Q: What does r²SCAN give for Cs2Al2Sb2O7 (P-3m1)?
A: The shear modulus is 24 GPa and the tensile modulus is 62 GPa.

Q: What does r²SCAN+U give for RbLi2FeO3 (Cmcm)?
A: The maximum on-site magnetic moment is 3.65 μ_B, the saturation magnetization is 0.00 T and the E(lowest non-FM order) − E(FM) is -152 meV per magnetic atom.

Task: estimate the r²SCAN result for TeSe3O9 (Cc).
Answer: formation energy per atom -0.68 eV/atom

Q: What does r²SCAN+rVV10 give for the (110) facet of CdGeP2 chalcopyrite?
A: The surface formation energy is 0.85 J/m^2.

Task: estimate the r²SCAN+rVV10 result for NaSi3BO8 (P-1).
Answer: ρ 2.82 g/cc, energy relative to competing phases 0 meV per atom and energy of cohesion 6.34 eV/atom
In the lab, it shows a density of 2.77 g/cm³ (reedmergnerite, from X-ray cell).

Task: estimate the AFQMC on cohesion (with the RPA's size correction) result for rock-salt CaS (Fm-3m).
Answer: AFQMC atomization energy per atom 4.91 eV/atom and correlation fraction of the cohesive energy (E_coh^corr/E_coh) 27 %
In experiments on CaS (Fm-3m), the cohesive energy is 222 kcal/mol.

Task: estimate the r²SCAN result for MnCo8 (I4/mmm).
Answer: maximum on-site magnetic moment 3.47 μ_B, saturation magnetization 2.09 T, abs(P(E_F)) 52 % and E(lowest non-FM order) − E(FM) 89 meV per magnetic atom

Task: estimate the r²SCAN+U result for Ba4Nd4Cu4MnTi3O22 (P4mm).
Answer: volume per atom 12.6 Å3/atom

Q: What does r²SCAN give for Li2Mn4N3 (P2_1/c)?
A: The formation energy per atom is -0.52 eV/atom.

Q: What does r²SCAN+rVV10 give for P4S10 (P-1)?
A: The ρ is 2.11 g/cc, the energy relative to competing phases is -6 meV per atom and the energy of cohesion is 3.40 eV/atom.
Measurements on it find a density of 2.09 g/cm³ (290 K, triclinic).

Q: What does r²SCAN give for Ti3SnO (Pm-3m)?
A: The ρ is 6.21 g/cc, the energy relative to competing phases is 92 meV per atom, the energy of cohesion is 5.30 eV/atom and the total DOS at the Fermi energy is 0.74 per eV per atom.

Q: What does r²SCAN give for the (21-31) surface of Er3Co2Ga4 (P-6)?
A: The surface formation energy is 1.48 J/m^2.